Calculated properties

## non-crystalline InGaZnO$_4$ formed by cooling at 270 kelvin per picosecond, O atom (bonded to 2 In and 2 Zn; 3.78 Å from the defect) at interstitial H (charge -1; as H on metal; nearest metals In at 1.8 Å, Zn at 2.0 Å, Zn at 2.5 Å, Ga at 3.2 Å and Zn at 3.2 Å)
r2SCAN results
remark: such values missed their lab check; a learned potential made the glass; usually not the lowest form at this charge; includes a lasting rearrangement of the glass
nuclear quadrupole coupling constant C_Q of ¹⁷O: 4.47 MHz
asymmetry parameter of the nuclear quadrupole interaction: 0.71

## amorphous In-Ga-Zn-O (In:Ga:Zn = 4:2:3), O atom (bonded to 3 In and 1 Zn; 3.81 Å from the defect) at an O vacancy (charge 0; the missing O was bonded to 1 In, 1 Ga and 1 Zn; nearest metals Ga at 1.6 Å, Zn at 1.7 Å, In at 2.3 Å, In at 3.0 Å and Zn at 3.1 Å)
HSE06 on r2SCAN geometries results
remark: such values missed their lab check; a learned potential made the glass
nuclear quadrupole coupling constant C_Q of ¹⁷O: 4.38 MHz

## a-InGaO (In:Ga = 3:1), O atom (bonded to 3 In and 1 Ga at 1.85 to 2.32 Å), defect-free, melt-quenched sample 4
HSE06 on r2SCAN geometries results
remark: such values missed their lab check; a learned potential made the glass
nuclear quadrupole coupling constant C_Q of ¹⁷O: -2.61 MHz

## amorphous In-Ga-Zn-O (In:Ga:Zn = 4:1:1), O atom (bonded to 2 In and 1 Ga; 3.91 Å from the defect) at an O vacancy holding two H (charge +2; as one H on metal and a hydroxyl; the missing O was bonded to 4 In; nearest metals In at 2.1 Å, In at 2.2 Å, In at 2.3 Å, In at 2.7 Å and In at 3.6 Å)
HSE06 on r2SCAN geometries results
remark: such values missed their lab check; a learned potential made the glass; includes a lasting rearrangement of the glass
nuclear quadrupole coupling constant C_Q of ¹⁷O: 3.96 MHz